Computed values

At the PBEsol ΔSCF on r²SCAN+rVV10 geometries level, a C atom (in C9H15Pt; bonded to H, 2 C and Pt; one of 2 alike) of the adsorbed product of the step Pt(MeCp)Me3 → C9H15Pt* + H* (Pt(MeCp)Me3 dissociates at a C-H bond of the ring's methyl) on clean (111) surface of platinum (coverage = 0.94/nm2) (remark: not checked against measurements; the program warned about the relaxation's electronic state; the product may have lower forms) shows a core-level C 1s binding-energy shift (relative to C bonded to H, 2 C and Pt in gaseous Pt(MeCp)Me3, which has several such atoms, after adding the adsorbate-free surface's work function) of 0.18 eV. At the PBEsol ΔSCF on r²SCAN+rVV10 geometries level, a C atom (in CH3In; bonded to 3 H and In) of reacted InMe3 (split into CH3In (on N) and 2 × CH3 (on Si)) on bare (101̄0) β-Si₃N₄ (coverage = 0.76/nm2) (remark: not checked against measurements; other products may be lower) shows a C 1s XPS chemical shift vs. gas-phase In(CH3)3 (C bonded to 3 H and In) of 1.39 eV. According to RPBE ΔSCF on r²SCAN+rVV10 geometries, a C atom (in C8H23N2Si; bonded to 3 H and C; 4.0 Å above the adsorbate-free surface's top heavy atom; one of 2 alike) of reacted SiH2(NEt2)2 (turned into C8H23N2Si (with H from the slab, on Ru)) on Ru(0001) surface with a monolayer of hydrogen adsorbed at fcc hollow sites (coverage = 0.63/nm2) (remark: not checked against measurements; other products may be lower; the hole is probably overscreened in this small cell) has a core-level C 1s binding-energy shift (relative to C bonded to 3 H and C in gaseous SiH2(NEt2)2, after adding the adsorbate-free surface's work function) of 0.49 eV. At the r²SCAN ΔSCF level, Be on Si's site next to Ga on Si's site in 4H-SiC (space group P63mc) (4H polytype, charge -1, on the Si site with 4 C at 1.89 to 1.90 Å, atom: C with 2 Si at 1.83 Å, 1 Be at 1.84 Å and 1 Ga at 2.06 Å, 1.8 Å from the defect) (remark: such values missed their lab check; the ground state's spin is unsure; less sure, as charge may have moved towards the hole) shows a C 1s binding energy shift with respect to the corresponding site in the pristine bulk of -1.23 eV, a C 1s core-level binding energy shift relative to the average over C sites in the perfect crystal of -1.21 eV and a core-hole screening component of the carbon 1s XPS chemical shift vs. the same crystallographic site in the defect-free crystal of -0.91 eV. At the RPBE ΔSCF on r²SCAN+rVV10 geometries level, a C atom (in C4FeO4; bonded to O and Fe, and to Cu of the surface; one of 2 alike) of reacted Fe(CO)5 (split into C4FeO4 (on Cu) and CO (on Cu)) on clean (111) surface of copper (coverage = 1.14/nm2) (remark: not checked against measurements; other products may be lower) shows a core-level C 1s binding-energy shift (relative to C bonded to O and Fe in gaseous Fe(CO)5, a mean over 5 such atoms, after adding the adsorbate-free surface's work function) of -3.31 eV. According to HSE06 ΔSCF on r²SCAN+rVV10 geometries, a C atom (in C2H5S; bonded to 3 H and C) of reacted EtSH (split into C2H5S (on Y) and H (on O)) on fluorinated bixbyite-type Y₂O₃(111) with 3.1 F atoms/nm² in bridge sites (coverage = 0.52/nm2) (remark: not checked against measurements; other products may be lower) has a shift in carbon 1s binding energy from that of C bonded to 3 H and C in ethyl mercaptan vapor of -1.33 eV. At the RPBE ΔSCF on r²SCAN+rVV10 geometries level, a C atom (in C8H12Pt; bonded to H and 2 C, and to Ru of the surface; C-C 1.46 to 1.47 Å, C-surface Ru 2.33 Å) of reacted Pt(MeCp)Me3 (split into C8H12Pt (on Al and Ru), CH3 (on Al and Ru) and H (on Ru)) on bare RuAl(110) (coverage 1.00 per nm²) (remark: not checked against measurements; other products may be lower) shows a core-level C 1s binding-energy shift (relative to C bonded to H, 2 C and Pt in gaseous Pt(MeCp)Me3, a mean over 2 such atoms, after adding the adsorbate-free surface's work function) of -1.86 eV. At the PBEsol ΔSCF on r²SCAN+rVV10 geometries level, a C atom (bonded to H, C and S; one of 2 alike) of intact adsorbed thiophene on clean anatase TiO₂(101) surface (coverage = 0.86/nm2) (remark: not checked against measurements) shows a core-level C 1s binding-energy shift (relative to C bonded to H, C and S in gaseous thiophene) of -0.56 eV. At the PBEsol ΔSCF on r²SCAN+rVV10 geometries level, a C atom (in C4F5; bonded to F and 2 C, and to O of the surface) of reacted hexafluorobutadiene (split into F (on Ga) and C4F5 (on Ga and O)) on bare (010) β-Ga₂O₃ (coverage = 0.73/nm2) (remark: not checked against measurements; the surface is metastable, as it has a lower form; other products may be lower) shows a shift in C 1s binding energy relative to the C with 2 C and F neighbours in gaseous C₄F₆ of 0.13 eV. At the r²SCAN ΔSCF on r²SCAN+rVV10 geometries level, a C atom (bonded to 2 H and C) of intact adsorbed C2H4 on fluorinated monoclinic HfO₂(001) surface with 7.6 bridging F atoms per nm² (coverage = 0.95/nm2) (remark: not checked against measurements; one of several forms of this termination; the surface is metastable, as it has a lower form) shows a chemical shift ΔEb of the carbon 1s binding energy relative to carbon bonded to 2 hydrogen atoms and to carbon in C₂H₄ vapour of -0.12 eV, an initial-state C 1s binding energy shift with respect to C bound to 2 H and another C in gaseous C₂H₄ of 1.34 eV and a C 1s final-state shift vs. C with 2 H and one C as nearest neighbors in C₂H₄ vapor of -1.46 eV. At the HSE06 ΔSCF on r²SCAN+rVV10 geometries level, a C atom (in C5H3F6O2; bonded to 2 C and O) of reacted hexafluoroacetylacetone (enol) (turned into C5H3F6O2 (with H from the slab, on Si)) on H-capped Si(110) with H bonded 1:1 to the top-layer Si atoms (coverage = 0.80/nm2) (remark: not checked against measurements; other products may be lower; less sure, as electrons probably drifted into a level that the hole pulls down) shows a BE(C 1s) minus that of C bonded to O and 2 C in H(hfac) gas with non-H neighbors at 1.31, 1.36 and 1.52 Å of -2.57 eV. At the r²SCAN ΔSCF on r²SCAN+rVV10 geometries level, a C atom (in C4H10GaO3; bonded to 2 H, C and Ga) of the adsorbed product of the step O-GaEt2* + O3 → O-GaEt(OOOEt)* (earlier: GaEt3 binds at O-H and loses Et as C2H6) on α-cristobalite SiO2(101) with 4.9 single silanols per nm² (coverage 0.61 per nm²) (remark: not checked against measurements; the product may have lower forms) shows a core-level C 1s binding-energy shift relative to C bonded to 2 H, C and Ga in gaseous GaEt3 of 0.34 eV, an initial-state C 1s core-level binding-energy shift relative to C bonded to 2 H, C and Ga in GaEt3(g) of 0.86 eV and a final-state (screening) part of the C 1s shift (relative to C bonded to 2 H, C and Ga in gaseous GaEt3) of -0.52 eV. At the r²SCAN ΔSCF on r²SCAN+rVV10 geometries level, a C atom (in C6H18HfN3; bonded to 3 H and N; one of 6 alike) of the adsorbed product of the step N-H* + Hf(NMe2)4 → N-Hf(NMe2)3* + HNMe2 on (111)-oriented TiN with one NH on every N site of the next growth layer (coverage = 1.08/nm2) (remark: not checked against measurements; an idealized termination; the product may have lower forms; the hole is probably overscreened in this small cell) shows a core-level C 1s binding-energy shift (relative to C bonded to 3 H and N in gaseous Hf(NMe2)4, a mean over 8 such atoms, after adding the adsorbate-free surface's work function) of -2.61 eV and a final-state (screening) part of the C 1s shift (relative to C bonded to 3 H and N in gaseous Hf(NMe2)4, a mean over 8 such atoms, after adding the adsorbate-free surface's work function) of -1.51 eV. According to HSE06 ΔSCF on r²SCAN+rVV10 geometries, a C atom (bonded to 3 H and C; one of 3 alike) of intact adsorbed dicobalt hexacarbonyl tert-butylacetylene on clean Ge(100)-p(2×2) with buckled dimers (coverage = 0.78/nm2) (remark: not checked against measurements; partly dissociated, with a bond stretched by over 18%) has a core-level C 1s binding-energy shift (relative to C bonded to 3 H and C in gaseous CCTBA) of -1.58 eV. At the r²SCAN ΔSCF on r²SCAN+rVV10 geometries level, a C atom (in C2H7InNO; bonded to 3 H and N; one of 2 alike) of the adsorbed product of the step O-In(NMe2)2* + H2O → O-In(NMe2)(OH)* + HNMe2 (earlier: In(NMe2)3 monomer binds at O-H and loses NMe2 as HNMe2) on hydroxyl-covered wurtzite-type ZnO(0001) bearing 5.6 bridge-bonded OH groups per square nanometer (coverage = 0.92/nm2) (remark: not checked against measurements; the slab has an unscreened polarization field; the product may have lower forms) shows a core-level C 1s binding-energy shift (relative to C bonded to 3 H and N in gaseous In(NMe2)3) of -2.12 eV, an initial-state part of the C 1s shift (relative to C bonded to 3 H and N in gaseous In(NMe2)3) of -0.88 eV and a final-state (screening) part of the C 1s shift (relative to C bonded to 3 H and N in gaseous In(NMe2)3) of -1.24 eV. At the PBEsol ΔSCF on r²SCAN+rVV10 geometries level, a C atom (bonded to H and 2 O, and to O of the surface) of intact adsorbed HCOOH on hydroxylated hexagonal La₂O₃(0001) with a surface OH concentration of 10.0 × 10¹⁴ cm⁻² (coverage = 0.83/nm2) (remark: not checked against measurements; one of several forms of this termination; the surface is metastable, as it has a lower form; at best metastable, as a reacted form is lower; a bond of the surface opens; a little less sure, as it converged slowly) shows a C 1s core-level shift relative to C bonded to H and 2 O in gas-phase HCOOH of -3.05 eV.